{"formula": "AgBOF2", "sg": "P21/c", "xc": "r2SCAN meta-GGA", "r2SCAN band gap without spin-orbit coupling [eV]": 2.76}
{"formula": "orthorhombic C1 Co2 Ge1 Th1", "sg": "Cmcm, No. 63", "xc": "r2SCAN meta-GGA", "ρλ along the worst axis [×10⁻¹⁶ Ω m²]": 35.9}
{"formula": "tetragonal Bi1 Sn1 Sr4", "sg": "P4/mmm, No. 123", "xc": "r2SCAN meta-GGA", "rigidity modulus [GPa]": 16.0, "Young's modulus E [GPa]": 40.1, "Poisson ratio (ν)": 0.25, "ρ [g/cm³]": 4.43, "K [GPa]": 27.0, "universal anisotropy": 0.51}
{"formula": "LaRhCuZn", "sg": "R3m", "xc": "r2SCAN meta-GGA", "interband contribution to ε2 at 3 eV": 11, "interband contribution to ε2 at 5 eV": 4.8}
{"formula": "cubic Ga1 Ru2 W1", "sg": "Fm-3m, No. 225", "xc": "r2SCAN meta-GGA", "unscreened free-carrier plasma energy ħω_p [eV]": 3.81, "lowest plasmon energy ħω_pl [eV]": 15.90, "total solar absorptance of an opaque surface [%]": 48, "visible transmittance T_vis at a film thickness of 10 nm [%]": 14, "avg. Im ε_inter for λ from 800 to 2500 nm": 19}
{"formula": "monoclinic Ba2 Bi2 Pd1", "sg": "C2/m, No. 12", "xc": "r2SCAN+rVV10", "computed Eg^SOC [eV]": 0.00}
{"formula": "KLuS2", "sg": "R-3m", "xc": "r2SCAN meta-GGA", "bulk modulus [GPa]": 50}
{"formula": "tetragonal Cl2 Na2 O5 Pa2", "sg": "I4/mmm, No. 139", "xc": "r2SCAN shifted to the HSE06 gap", "absorption threshold for vertical transitions at α = 1 μm⁻¹ [eV]": 5.11, "computed onset energy in excess of the band gap Eg [eV]": 0.46, "absorption threshold for vertical transitions at α = 10 μm⁻¹ [eV]": 5.53, "direct absorption coefficient at 589 nm [per μm]": 0.00, "ideal PCE at 0.5 μm absorber thickness (direct transitions only) [%]": 0.0}